crystal	symmetry	case	method	remark	magnetic moment per atom [Bohr magnetons per atom]
CuCoP2O7	C2	at 16 GPa	LDA+U	doubtful	0.36
ErTiSi	P4/nmm	+2.4% biaxial strain in the (110) plane	DFT-r2SCAN	doubtful: the cell isn't fully relaxed	0.81
Mn4Ru8SbAs3	Pm-3m	-2.25% uniaxial strain along [001]	BEEF-vdW	-	1.00
CoAu3	Pm-3m	on the lattice of CoPt3	r²SCAN+rVV10	doubtful	0.49